[optB88-vdW on rev-vdW-DF2 geometries] bare monoclinic HfO2(-111), ordered monolayer of the thiol C6HF5S (R-SH → RS* + H*, R = pentafluorophenyl, H* on a surface anion), 2.29 molecules per nm², 1 per cell (remark: this kind of calculation missed its lab check; such changes were mostly too negative): surface-dipole contribution to the work function change on coating (vacuum-level step, no band bending) = 0.20 eV
[optB88-vdW on rev-vdW-DF2 geometries] bare α-Al2O3(0001), ordered monolayer of the carboxylic acid C11H5F17O2 (R-COOH → RCOO* + H*, R = 1H,1H,2H,2H-perfluorodecyl, H* on a surface anion), 2.04 molecules per nm², 2 per cell (remark: this kind of calculation missed its lab check; such changes were mostly too negative; a surface atom has sunk, which raises the work function, and another form may be as low): surface-dipole contribution to the work function change on coating (vacuum-level step, no band bending) = 0.28 eV
[rev-vdW-DF2] bare Cu2O(111), ordered monolayer of the phosphonic acid C6H7O3P (R-PO(OH)2 → RPO3H* + H*, R = phenyl, H* on a surface anion), 4.84 molecules per nm², 3 per cell (remark: this kind of calculation missed its lab check; such changes were mostly too negative; a non-stoichiometric surface may be more stable; not every molecule is bonded to the surface; protons moved, so the layer isn't quite the equation's product; includes a rearrangement of the surface): surface-dipole contribution to the work function change on coating (vacuum-level step, no band bending) = -1.50 eV
[BEEF-vdW on rev-vdW-DF2 geometries] bare W(110), ordered monolayer of the carboxylic acid C9H18O2 (R-COOH → RCOO* + ½ H2, R = octyl), 4.04 molecules per nm², 2 per cell (remark: this kind of calculation missed its lab check; such changes were mostly too negative; a carboxylate has bent over, and binds through its carbon too): ΔΦ = -1.45 eV
[r2SCAN+rVV10 on rev-vdW-DF2 geometries] adsorbate-free Cu(111) surface, ordered monolayer of the phosphonic acid C6H7O3P (R-PO(OH)2 → RPO3H* + ½ H2, R = phenyl), areal density 3.64 nm⁻², 1-molecule supercell (remark: this kind of calculation missed its lab check; such changes were mostly too negative): ΔΦ = -1.38 eV
[optB88-vdW on rev-vdW-DF2 geometries] clean anatase TiO2(101) surface, ordered monolayer of the thiol C12H26S (R-SH → RS* + H*, R = dodecyl, H* on a surface anion), areal density 3.45 nm⁻², 2-molecule supercell (remark: this kind of calculation missed its lab check; such changes were mostly too negative; protons moved, so the layer isn't quite the equation's product): surface-dipole contribution to the work function change on coating (vacuum-level step, no band bending) = -1.63 eV
[r2SCAN+rVV10 on rev-vdW-DF2 geometries] bare Co(0001), ordered monolayer of the alkyne C10H18 (R-C≡CH → RCC* + ½ H2, R = octyl), 4.76 molecules per nm², 1 per cell (remark: this kind of calculation missed its lab check; such changes were mostly too negative): ΔΦ = -1.43 eV
[rev-vdW-DF2] bare Ru(0001), ordered monolayer of the phosphonic acid C11H26NO3P (R-PO(OH)2 → RPO3H* + ½ H2, R = 11-aminoundecyl), 3.97 molecules per nm², 1 per cell (remark: this kind of calculation missed its lab check; such changes were mostly too negative): ΔΦ = -3.49 eV
[BEEF-vdW on rev-vdW-DF2 geometries] adsorbate-free Mo(110) surface, ordered monolayer of the alcohol C18H38O (R-OH → RO* + ½ H2, R = octadecyl), areal density 4.09 nm⁻², 2-molecule supercell (remark: this kind of calculation missed its lab check; such changes were mostly too negative): ΔΦ = -1.88 eV